First-principles data

Compound; Symmetry; Case; Theory; Result
TiTaC2; P4/mmm; -; DFT (r2SCAN); "lattice constant a 3.118 Å; lattice constant c 4.402 Å; density 9.814 g/cm³; mean distance to the nearest neighbour 2.201 Å; shortest distance between two atoms 2.201 Å"
Mg4ZnO5 (magnesium zinc oxide); R-3m; Au at the Mg position (Au_{Mg}) (site 2 of 2), 1 in 16; DFT (PBE); "lattice constant a 3.037 Å; lattice constant c 37.34 Å; mean distance from the doped site to its 6 nearest neighbours 2.300 Å; change in volume per atom 2.725 %"